formula & case & theory & remark & log10(r_net / s⁻¹) per site at 150 °C, competing reactions neglected & log10(r_net / s⁻¹) per site at 250 °C, competing reactions neglected & log10(r_net / s⁻¹) per site at 350 °C, competing reactions neglected \\
\hline
amorphous TiO2 with 4.1 OH per nm² & reaction Ru(tmm)(CO)3 → Ru(tmm)(CO)2* + CO (Ru(tmm)(CO)3 = tricarbonyl(trimethylenemethane)ruthenium) at a full inhibitor layer of aniline (bound by aniline + OH* → C6H6N* + H2O; 2.7 per nm²), 1.46 nm² cell, gas at 10 Pa & transition-state theory on optB88-vdW//r2SCAN+rVV10 & not checked against measurements; from a constrained structure, not a true saddle; one patch of a glass that a learned potential made; with estimated vibrations & -7.9 & -6.6 & -5.6 \\
bare Ru(0001) & reaction Hf(NO3)4 → HfN4O12* (with its ring open) at a full inhibitor layer of bis(dimethylamino)dimethylsilane (bound by SiMe2(NMe2)2 → SiC6H17N2* + ½ H2; 1.9 per nm²), 1.57 nm² cell, gas at 10 Pa & transition-state theory on r2SCAN+rVV10 & not checked against measurements; the inhibitors move aside, over an unknown barrier; with estimated vibrations & 4.1 & 4.0 & 4.0 \\